{"compound": "BaZnO", "space_group": "Cmcm", "method": "r²SCAN", "density [g/cm³]": 5.90, "energy above competing phases [meV/atom]": 188, "cohesive energy [eV/atom]": 3.80, "states at Fermi level [per eV per atom]": 0.18}
{"compound": "Cr₂OsO₆", "space_group": "P4₂/mnm", "method": "r²SCAN+U", "density [g/cm³]": 7.08}
{"compound": "MgB₁₂H₁₂", "space_group": "R3̄", "method": "r²SCAN", "density [g/cm³]": 1.16, "cohesive energy [eV/atom]": 4.43}
{"compound": "Cu3Pd(P2O7)2", "space_group": "P-1", "method": "r²SCAN+rVV10", "density [g/cm³]": 4.19, "energy above competing phases [meV/atom]": 10, "cohesive energy [eV/atom]": 5.02}